First-principles data

* Al2 B2 Ga1 In1 Sb6 [P1, #1]: SevenNet-0 (machine-learned potential) Hill shear modulus 14.58 GPa, aggregate Young's modulus Y (VRH) 40.08 GPa, largest normal-mode wavenumber at the simulation cell's Brillouin-zone center 481.3 cm^-1, E$_{mix}$ (ref. GaAlBSb$_3$ and InAlBSb$_3$, both Cm) 0.914 meV/atom, isotropic Poisson ratio (VRH) 0.374, empirical Vickers hardness estimate 2.202 GPa
* tetragonal AgGa$_2$Se$_4$ [P$\bar{4}$2m], substitutional manganese impurity at the silver site, 1 in 4: r²SCAN+rVV10 electronic density of states near the Fermi level (within about 0.4 eV) 0.368 states/eV per atom, spin polarisation in the vicinity of the Fermi level 16.07 %, net spin magnetic moment per cell 3.864 μ_B, maximum local spin moment 4.268 μ_B
* (11-20)-oriented C2InSiZr4 surface [P-6m2], t_film = 6.6 Å: r2SCAN average nearest-neighbor distance 2.296 Å, slab thickness between the outermost nuclei 4.971 Å, minimum nearest-neighbour distance 2.138 Å
* rhombohedral Ta$_7$Cr$_6$(10$\bar{1}$1) [R$\bar{3}$m], 4.2 Å film: r2SCAN electronic density of states near the Fermi level (within about 0.2 eV) 1.225 states/eV per atom